Calculated properties

gaseous Se(tBu)Cl, name: (tert-butyl)chloroselenium
functional: G0W0@ωB97X-D3(BJ)//ωB97X-D3(BJ)
binding energy of occupied level 7 (counted from the highest, with levels of like energy grouped): 13.6 eV
binding energy of occupied level 8 (counted from the highest, with levels of like energy grouped): 14.3 eV
binding energy of occupied level 9 (counted from the highest, with levels of like energy grouped): 15.6 eV
binding energy of occupied level 10 (counted from the highest, with levels of like energy grouped): 16.0 eV
binding energy of occupied level 11 (counted from the highest, with levels of like energy grouped): 18.2 eV

gaseous Ir(acac)(C4H6), name: (acetylacetonato)(butadiene)iridium
functional: G0W0@ωB97X-D3(BJ)//ωB97X-D3(BJ)
remark: not checked against measurements
binding energy of occupied level 7 (counted from the highest, with levels of like energy grouped): 12.0 eV
binding energy of occupied level 8 (counted from the highest, with levels of like energy grouped): 12.5 eV
binding energy of occupied level 9 (counted from the highest, with levels of like energy grouped): 12.9 eV
binding energy of occupied level 10 (counted from the highest, with levels of like energy grouped): 13.2 eV
binding energy of occupied level 11 (counted from the highest, with levels of like energy grouped): 13.3 eV
binding energy of occupied level 12 (counted from the highest, with levels of like energy grouped): 13.7 eV

gaseous BCl3(NHMe2), name: trichloro(dimethylamine)boron
functional: G0W0@ωB97X-D3(BJ)//ωB97X-D3(BJ)
binding energy of occupied level 7 (counted from the highest, with levels of like energy grouped): 14.7 eV
binding energy of occupied level 8 (counted from the highest, with levels of like energy grouped): 15.2 eV
binding energy of occupied level 9 (counted from the highest, with levels of like energy grouped): 15.5 eV
binding energy of occupied level 10 (counted from the highest, with levels of like energy grouped): 16.1 eV
binding energy of occupied level 11 (counted from the highest, with levels of like energy grouped): 17.0 eV
binding energy of occupied level 12 (counted from the highest, with levels of like energy grouped): 18.2 eV

gaseous BMe2(NCO), name: (isocyanato)dimethylborane
functional: G0W0@ωB97X-D3(BJ)//ωB97X-D3(BJ)
binding energy of occupied level 7 (counted from the highest, with levels of like energy grouped): 14.7 eV
binding energy of occupied level 8 (counted from the highest, with levels of like energy grouped): 15.2 eV
binding energy of occupied level 9 (counted from the highest, with levels of like energy grouped): 16.1 eV
binding energy of occupied level 10 (counted from the highest, with levels of like energy grouped): 17.4 eV
binding energy of occupied level 11 (counted from the highest, with levels of like energy grouped): 19.9 eV

gaseous LaCl2(OiPr), name: dichloro(isopropoxo)lanthanum
functional: G0W0@ωB97X-D3(BJ)//ωB97X-D3(BJ)
remark: not checked against measurements
binding energy of occupied level 7 (counted from the highest, with levels of like energy grouped): 13.0 eV
binding energy of occupied level 8 (counted from the highest, with levels of like energy grouped): 13.4 eV
binding energy of occupied level 9 (counted from the highest, with levels of like energy grouped): 14.0 eV
binding energy of occupied level 10 (counted from the highest, with levels of like energy grouped): 14.9 eV
binding energy of occupied level 11 (counted from the highest, with levels of like energy grouped): 15.4 eV
binding energy of occupied level 12 (counted from the highest, with levels of like energy grouped): 16.2 eV

gaseous Mo(NtBu)(OH)2, name: (tert-butylimido)dihydroxomolybdenum
functional: G0W0@ωB97X-D3(BJ)//ωB97X-D3(BJ)
remark: not checked against measurements; a ground state's spin is unsure
binding energy of occupied level 7 (counted from the highest, with levels of like energy grouped): 12.5 eV
binding energy of occupied level 8 (counted from the highest, with levels of like energy grouped): 12.5 eV
binding energy of occupied level 9 (counted from the highest, with levels of like energy grouped): 13.3 eV
binding energy of occupied level 10 (counted from the highest, with levels of like energy grouped): 13.4 eV
binding energy of occupied level 11 (counted from the highest, with levels of like energy grouped): 14.1 eV
binding energy of occupied level 12 (counted from the highest, with levels of like energy grouped): 15.4 eV

gaseous TeMe, name: methyltellurium
functional: G0W0@ωB97X-D3(BJ)//ωB97X-D3(BJ)
remark: not checked against measurements
binding energy of occupied level 7 (counted from the highest, with levels of like energy grouped): 17.9 eV
binding energy of occupied level 8 (counted from the highest, with levels of like energy grouped): 18.8 eV
binding energy of occupied level 9 (counted from the highest, with levels of like energy grouped): 23.2 eV

gaseous MoCp2Cl2, name: dichlorobis(cyclopentadienyl)molybdenum
functional: G0W0@ωB97X-D3(BJ)//ωB97X-D3(BJ)
remark: not checked against measurements
binding energy of occupied level 7 (counted from the highest, with levels of like energy grouped): 10.6 eV
binding energy of occupied level 8 (counted from the highest, with levels of like energy grouped): 10.7 eV
binding energy of occupied level 9 (counted from the highest, with levels of like energy grouped): 11.1 eV
binding energy of occupied level 10 (counted from the highest, with levels of like energy grouped): 11.1 eV
binding energy of occupied level 11 (counted from the highest, with levels of like energy grouped): 13.2 eV
binding energy of occupied level 12 (counted from the highest, with levels of like energy grouped): 13.8 eV

gaseous MoO2EtCl, name: chloro(ethyl)dioxomolybdenum
functional: G0W0@ωB97X-D3(BJ)//ωB97X-D3(BJ)
remark: not checked against measurements
binding energy of occupied level 7 (counted from the highest, with levels of like energy grouped): 13.6 eV
binding energy of occupied level 8 (counted from the highest, with levels of like energy grouped): 14.2 eV
binding energy of occupied level 9 (counted from the highest, with levels of like energy grouped): 14.4 eV
binding energy of occupied level 10 (counted from the highest, with levels of like energy grouped): 14.6 eV
binding energy of occupied level 11 (counted from the highest, with levels of like energy grouped): 15.0 eV
binding energy of occupied level 12 (counted from the highest, with levels of like energy grouped): 15.4 eV

gaseous MeCp, name: methylcyclopentadienyl radical
functional: G0W0@ωB97X-D3(BJ)//ωB97X-D3(BJ)
remark: not checked against measurements
binding energy of occupied level 7 (counted from the highest, with levels of like energy grouped): 13.0 eV
binding energy of occupied level 8 (counted from the highest, with levels of like energy grouped): 13.8 eV
binding energy of occupied level 9 (counted from the highest, with levels of like energy grouped): 14.6 eV
binding energy of occupied level 10 (counted from the highest, with levels of like energy grouped): 14.8 eV
binding energy of occupied level 11 (counted from the highest, with levels of like energy grouped): 14.9 eV
binding energy of occupied level 12 (counted from the highest, with levels of like energy grouped): 16.7 eV

gaseous SeO(OH), name: hydroxooxoselenium
functional: G0W0@ωB97X-D3(BJ)//ωB97X-D3(BJ)
remark: not checked against measurements
binding energy of occupied level 7 (counted from the highest, with levels of like energy grouped): 13.9 eV
binding energy of occupied level 8 (counted from the highest, with levels of like energy grouped): 13.9 eV
binding energy of occupied level 9 (counted from the highest, with levels of like energy grouped): 14.9 eV
binding energy of occupied level 10 (counted from the highest, with levels of like energy grouped): 15.2 eV
binding energy of occupied level 11 (counted from the highest, with levels of like energy grouped): 17.4 eV
binding energy of occupied level 12 (counted from the highest, with levels of like energy grouped): 21.5 eV

gaseous WCl2Br2, name: dibromodichlorotungsten
functional: G0W0@ωB97X-D3(BJ)//ωB97X-D3(BJ)
remark: not checked against measurements
binding energy of occupied level 7 (counted from the highest, with levels of like energy grouped): 12.5 eV
binding energy of occupied level 8 (counted from the highest, with levels of like energy grouped): 12.8 eV
binding energy of occupied level 9 (counted from the highest, with levels of like energy grouped): 13.1 eV
binding energy of occupied level 10 (counted from the highest, with levels of like energy grouped): 13.2 eV
binding energy of occupied level 11 (counted from the highest, with levels of like energy grouped): 13.5 eV
binding energy of occupied level 12 (counted from the highest, with levels of like energy grouped): 13.7 eV